* Ag2ZnSnS4 (space group I-42m): PBEsol+D3(BJ) volume 21.7 Å³/atom
* ZrPd6Pt2 (space group Immm, no. 71): EAM (force field) transverse speed of sound in a polycrystal 1.698 km/s, elastic Debye temperature 229.0 K
* Ba2PbF6 (space group Immm): GGA-PBEsol formation energy -3.38 eV/atom
* ordered Ga0.25Al1.75NP (space group R3m, no. 160): HSE06 hybrid DFT calculated smallest direct gap 0.254 eV